{"formula": "ordered inverse spinel manganese orthotitanate", "xc": "r2SCAN+U", "density ρ [g/cm³]": 4.51, "signed distance to the hull of all other phases (positive above) [meV atom⁻¹]": 0, "experimental value": "density = 4.49 g/cm³ (α, slowly cooled)"}